First-principles data

compound  system  method  shortest nonbonded O···Cl distance between adsorbate O and surface Cl [Å]  largest Δd(O-O) on adsorption [Å]
O2 on chlorinated α-phase Al2O3(0001), terminal Cl density 5.1 nm⁻², bridging OH density 5.1 nm⁻²  coverage 0.73 per nm², intact  r2SCAN+rVV10  3.49  0.000